DFT results

## Mn3B (I-4)
r²SCAN results
bulk modulus K: 133 GPa

## NbMo<sub>5</sub> (Cmmm, No. 65)
r²SCAN results
bulk modulus K: 256 GPa

## C<sub>8</sub>H<sub>12</sub>CdN<sub>8</sub>O<sub>4</sub> (P2<sub>1</sub>/c, No. 14)
r2SCAN+rVV10 results
bulk modulus K: 24 GPa

## SrIrGaAl<sub>3</sub> (Pmma, No. 51)
r²SCAN results
bulk modulus K: 71 GPa

## Pr<sub>2</sub>Ni<sub>7</sub> (R-3m, No. 166)
r²SCAN results
bulk modulus K: 136 GPa

## Zr<sub>4</sub>Au<sub>2</sub>In<sub>5</sub> (P2/m, No. 10)
r²SCAN results
bulk modulus K: 104 GPa

## Zr<sub>5</sub>CuSb<sub>3</sub> (P6<sub>3</sub>/mcm, No. 193)
r²SCAN results
bulk modulus K: 124 GPa

## Ni9Sn2Ge (P4/mmm)
r²SCAN results
bulk modulus K: 195 GPa

## C<sub>4</sub>H<sub>6</sub>N<sub>2</sub>O<sub>4</sub> (P-1, No. 2)
r2SCAN+rVV10 results
bulk modulus K: 21 GPa

## CsCaSb (P4/nmm, No. 129)
r2SCAN+rVV10 results
bulk modulus K: 20 GPa

## Ca<sub>2</sub>NiPt<sub>3</sub>Si<sub>4</sub> (P-4m2, No. 115)
r²SCAN results
bulk modulus K: 134 GPa

## MnRhSn (P6<sub>3</sub>/mmc, No. 194)
r²SCAN results
bulk modulus K: 140 GPa